formula; space group; case; method; result
SnCu3(10-10) slab; P63/mmc; 9.7-Å-thick slab; DFT (PBE); "average distance from each atom to its closest neighbor 2.589 angstrom; extent of the slab's atomic coordinates along the surface normal 8.193 angstrom; minimum distance between any two atoms 2.507 angstrom"
InCuTe2(110) slab; I-42d; 6.5-Å-thick slab; DFT (PBEsol); "average distance from each atom to its closest neighbor 2.569 angstrom; extent of the slab's atomic coordinates along the surface normal 4.740 angstrom; minimum distance between any two atoms 2.493 angstrom"
GeSb2Se2Te2; R3m; atomically thin sheet, 2 ML; rev-vdW-DF2; "average distance from each atom to its closest neighbor 2.872 angstrom; vertical distance between the top and bottom atoms 24.12 angstrom; average interlayer spacing 13.41 angstrom"
Hf2CN; P4/mmm; (110) surface, 6.8 Å film; DFT (PBEsol); "average distance from each atom to its closest neighbor 2.221 angstrom; extent of the slab's atomic coordinates along the surface normal 4.690 angstrom; minimum distance between any two atoms 2.155 angstrom"
CdHgSe2; P3m1; (11-20) surface, 6.5 Å film; DFT (PBEsol); "average distance from each atom to its closest neighbor 2.593 angstrom; extent of the slab's atomic coordinates along the surface normal 4.671 angstrom; minimum distance between any two atoms 2.562 angstrom"
AlY2ScO6(11-20) slab; P-6m2; 5.3-Å-thick slab; r2SCAN meta-GGA; "average distance from each atom to its closest neighbor 1.962 angstrom; extent of the slab's atomic coordinates along the surface normal 3.625 angstrom; minimum distance between any two atoms 1.761 angstrom"
TaWN2; P3m1; (11-20) surface, 9.1 Å film; DFT (PBEsol); "average distance from each atom to its closest neighbor 1.995 angstrom; extent of the slab's atomic coordinates along the surface normal 8.046 angstrom; minimum distance between any two atoms 1.892 angstrom"
In2GaAs2Sb; P3m1; (11-20) surface, 8.6 Å film; DFT (PBEsol); "average distance from each atom to its closest neighbor 2.573 angstrom; extent of the slab's atomic coordinates along the surface normal 7.705 angstrom; minimum distance between any two atoms 2.432 angstrom"